| compound | space group | system | functional | result |
|---|---|---|---|---|
| ordered In0.8Al0.2P0.6Sb0.2As0.2 | Cc, monoclinic | P1 order with 100% unlike pairs | PBEsol | electron effective mass 0.04 electron masses |
| Ba2CoKN | P4/mmm, tetragonal | - | PET-OMat-S (machine-learned potential) | elastic constant C44 20.99 GPa; Poisson's ratio (Hill average) 0.217; longitudinal speed of sound in a polycrystal 3.855 km/s; transverse speed of sound in a polycrystal 2.316 km/s; elastic Debye temperature 252.2 K |
| ordered In0.875Ga0.125Te0.375Se0.625 | P3m1, trigonal | +3% biaxial strain in the (0001) plane | rev-vdW-DF2 | energy relative to the unstrained cell 10.80 meV/atom; mean in-plane stress, positive in tension 1.757 GPa |
| Bi2RuFeO6 | P4/mmm, tetragonal | at 20 GPa | PBEsol+SOC | density of states within about 0.2 eV of the Fermi level 0.588 states/eV per atom; largest spin moment on one atom 3.005 μB; largest orbital moment on one atom, in size 0.070 μB |